Si dangling bond (backed by two Si and one Ge) with N in place of the Si near the interface of SiO2 on Si0.5Ge0.5(001) strained to Si, 0.8 angstroms inside the Si0.5Ge0.5 from interface 2 / r²SCAN (remark: one site in one model; one charge is only metastable; the same calculation in HSE06 missed its lab check) / ε(0/-1) − E_VBM, Si0.5Ge0.5: 0.57 eV / ε(-1/-2) − E_VBM, Si0.5Ge0.5: 0.67 eV